Calculated properties

Formula	Space group	Case	Method	Remark	Result
zinc-blende GaAs	F-43m	Se on As's site next to a vacancy of Ga, charge -1, spin 1/2, about Cs symmetry, nucleus: Se with 3 Ga at 2.48 Å, part of the defect, 3.8 Å from the atom with the most spin	HSE06 hybrid DFT	probably depends on the cell's size; the isotropic part lacks core polarization; in a test radical the isotropic part was over 25% off the all-electron value	⁷⁷Se A-tensor principal component of least magnitude -2.42 MHz; ⁷⁷Se A-tensor principal component (middle by magnitude) -9.34 MHz; largest-magnitude principal value of the ⁷⁷Se hyperfine tensor -10.0 MHz
decomposition of *CCO to *CO and *C on O-modified Mo(321) (O adatom coverage 18.9 nm⁻²)	-	1.11 nm² cell	harmonic transition-state theory on r²SCAN+rVV10//rev-vdW-DF2	the same calculation in rev-vdW-DF2 missed its lab check on clean surfaces' barriers; the surface itself rearranges; the layer rearranges into a higher form than its reference, and a lower one may exist; an adsorbed state may be short-lived; the layer has a lower arrangement that the search missed; counts from the reactant's rearranged layer; may include a further rebuilding of the surface	log10 kb (s⁻¹ per site, unit coverages) at 300 °C -19.0
adsorbate-free Ti (0001) facet	-	surface Ti atom (bonded to H and 9 Ti; 0.1 Å below the adsorbate-free surface's top heavy atom; one of 3 alike) beside reacted SiMe2(NMe2)2 (split into C4H10NSi (on Ti), 2 × H (on Ti) and C2H6N (on Ti)), coverage 0.84 per nm²	PBEsol ΔSCF on r²SCAN+rVV10 geometries	its lab check passed, but had no case like this; other products may be lower	Ti 2p3/2 core-level binding energy relative to EF (calibrated against one experimental peak) 453.66 eV; XPS chemical shift of Ti 2p3/2 from the substrate component -0.07 eV
H/Si0.5Ge0.5(100)-(2×1) at a coverage of one H on each dimer atom	-	etch step (*Ge)(*Si)GeF2 + HF(g) → (*Si)GeF3 + *GeH (HF breaking the Ge-Ge back bond; once the site has reacted with 1 HF), at the Ge that starts bonded to F at 1.75, F at 1.77, Si at 2.39 and Ge at 2.43 Å, whose 2.43 Å bond breaks, 1.22 nm² cell	r²SCAN+rVV10	its k-points omit Γ, so the gap may be too wide; one random arrangement of the alloy	calculated thin-slab bandgap (before the etch step, surface states included) 1.73 eV; calculated thin-slab bandgap (transition state, surface states included) 1.41 eV; calculated thin-slab band gap including surface states with the products adsorbed 1.81 eV
IrF6* → IrF5* + F* on Ir(111) precovered with 21.3 B/nm²	-	1.03 nm² cell	rev-vdW-DF2	this method missed its lab check on clean surfaces' barriers; the surface itself rearranges; the search may have missed a lower arrangement of the layer; it binds differently on the clean surface	transition-state energy relative to that on the clean surface, both referenced to the gas phase -2.66 eV
gaseous Co(C2H4)2	-	name: bis(ethylene)cobalt	G0W0@ωB97X-D3(BJ)//ωB97X-D3(BJ)	not checked against measurements; spin-contaminated	vertical ionization energy from occupied level 1 (counted from the HOMO, degenerate levels as one) 6.4 eV; vertical ionization energy from occupied level 2 (counted from the HOMO, degenerate levels as one) 7.2 eV; vertical ionization energy from occupied level 3 (counted from the HOMO, degenerate levels as one) 7.4 eV; vertical ionization energy from occupied level 4 (counted from the HOMO, degenerate levels as one) 7.5 eV; vertical ionization energy from occupied level 5 (counted from the HOMO, degenerate levels as one) 8.5 eV; vertical ionization energy from occupied level 6 (counted from the HOMO, degenerate levels as one) 8.5 eV
amorphous In-Ga-Zn-O (In:Ga:Zn = 1:2:1)	-	O atom (neighbours Ga at 1.95 Å (which has 4 O), Ga at 1.95 Å (4 O), In at 2.25 Å (5 O), Zn at 2.32 Å (4 O); 1.58 Å from the defect) at an O vacancy (charge +2; the missing O was bonded to 1 In, 1 Ga and 1 Zn; nearest metals Ga at 1.9 Å, Zn at 2.1 Å, In at 3.0 Å, In at 3.1 Å and In at 3.4 Å)	r2SCAN meta-GGA	such values missed their lab check; a learned potential made the glass; the structure isn't a minimum in HSE06; includes a lasting rearrangement of the glass; the sign means little, as η is near 1	nuclear quadrupole coupling constant C_Q of ¹⁷O 3.27 MHz; asymmetry parameter η of the electric field gradient tensor 0.96
zircon (ZrSiO4)	-	hydrogen–fluorine complex (H_i–F_O), charge +1, spin 1/2, about C1 symmetry, nucleus: Si with 4 O at 1.60 to 1.73 Å, 3.11 Å from the atom with the most spin	r²SCAN on HSE06 geometries	this charge is never the stable one; the isotropic part lacks core polarization	²⁹Si isotropic hf coupling (Axx + Ayy + Azz)/3 -2.83 MHz; silicon-29 dipolar hyperfine coupling constant (A∥ − A_iso)/2 -0.30 MHz
reaction Ta((CH3)3CN)(N(CH3)2)3(NH)* → Ta((CH3)3CN)(N(CH3)2)2(NH)* + N(CH3)2* on N-terminated ε-TaN(10-11)	-	-	RPBE//rev-vdW-DF2	-	Ea from the adsorbed reactant 0.76 eV
Pt2Si	I4/mmm	freestanding 0.61 nm (112) film, 3 atomic layers	r2SCAN meta-GGA	this method missed its lab check on elements' work functions	work function 5.15 eV
Sn	I4_1/amd	white-tin-type structure, in tension along [110], other stresses relaxed	r2SCAN meta-GGA	-	stored elastic energy at 15% elongation 92.6 meV atom⁻¹
hydrogen interstitial close to the amorphous La2O3/amorphous SiO2 interface	-	2.4 Å into the amorphous SiO2 from interface 1, bonded to 1 O at charge +1, bonded to 1 Si at charge -1	HSE06 hybrid DFT	one site in one model	total spin moment in charge state -1 0.00 Bohr magnetons; shortest interatomic distance from the H atom to a bonded neighbour, Si, charge state -1 1.481 angstrom; intrinsic atomic orbital (IAO) partial charge of H in charge state -1 -0.19 e